Computed values

[LAK] Heusler ScPd2Sn, structure optimized with r2SCAN: vF (Fermi-surface average) = 5.76 ×10⁵ m/s
[RPBE ΔSCF on r2SCAN+rVV10 geometries] uncovered (111) face of copper, Cl atom (in Al2Cl5; bonded to Al; one of 2 alike) of reacted Al2Cl6 (split into Al2Cl5 (on Cu) and Cl (on Cu)), at a coverage of 1.14/nm² (remark: not checked against measurements; other products may be lower): Cl 2p3/2 core-level shift (CLS) from Cl bound to Al in gas-phase Al2Cl6 after conversion to the vacuum scale by adding the adsorbate-free surface's work function = -2.93 eV
[transition-state theory on r2SCAN+rVV10] amorphous Al2O3 with 7.2 OH per 100 Å² of surface, reaction O-H* + MoCl5 → O-MoCl4* + HCl at a full inhibitor layer of trichloro(propyl)silane (bound by Si(nPr)Cl3 + H* → SiC3H7Cl2* + HCl; 2.7 per nm²), less one molecule per cell,, 1.11 nm² surface unit cell, gas-phase pressure of 10 Pa (remark: not checked against measurements; one patch of a glass that a learned potential made; the slab has a lower form; with estimated vibrations): log10 of the net turnover frequency in s⁻¹ at 250 °C, neglecting competing reactions = 1.6, log10 of the net turnover frequency in s⁻¹ at 400 °C, neglecting competing reactions = 1.0, log10 of the net turnover frequency in s⁻¹ at 550 °C, neglecting competing reactions = 0.6
[r2SCAN+rVV10 on rescaled rev-vdW-DF2 geometries] stepped Rh(211) with one Rh atom at a depth of 4.5 Å replaced by I (remark: the same calculation in rev-vdW-DF2 missed its lab check on pure metals; the slab may have a lower magnetic state): E_f(I_Rh) vs. HI(g) − 0.5 H2(g) and solid Rh = 2.61 eV
[LC-ωPBE-D3(BJ)/SMD//B3LYP-D4] the aqueous cleavage of the Si-C bond of Si(CH3)2(OH)-CH3 (a cluster model of a low-k organosilicate) by acid hydrolysis with H3O⁺, 3 further explicit waters, etchant at 1 mol/L, dissociative path (remark: this method missed its lab check; probably too high, as the hydronium must stay beside the bond): overall free-energy barrier ΔG‡ (25 °C, largest climb from the reactants or any earlier minimum) = 160.1 kJ mol⁻¹, log₁₀(k_TST/s⁻¹) per bond (25 °C, [etchant] = 1 M) = -15.3
[optB88-vdW//rev-vdW-DF2] reaction Mo(CH2CHCH2)Cp(CO)* → Mo(CH2CHCH2)(Cp)* + CO* on Mo(321) (remark: the same calculation in rev-vdW-DF2 missed its lab check; the barrier may be too low, as DFT didn't follow the whole path): activation energy (Ea) relative to the adsorbed reactant state = 0.65 eV
[HISS] interstitial F in amorphous In-Ga-Zn oxide (In:Ga:Zn = 2:1:3), at a site where it rests at charge -1 as a fluoride ion, with F bonded to Zn at 2.06 Å, In at 2.19 Å, Zn at 2.44 Å, In at 2.54 Å, Fermi level at the conduction band minimum, against ½F2 (remark: a learned potential made the glass; not checked against measurements; one site in one model): formation energy of the defect in the -1 charge state = -3.60 eV
[LDA] TiO2:Mg (rutile, 1 Mg_Ti + 1 V_O in 8 f.u.), lowest-energy config. found, (110) film strained to match IrO2, s.g. P1, ideal rutile axes a ≤ b (remark: the same calculation in PBEsol on the r2SCAN+rVV10 structure missed its lab check; for one orientation of the dopants): ion-clamped dielectric constant in the a direction = 6.24, ε^∞_bb = 6.31, c-axis electronic dielectric constant = 6.66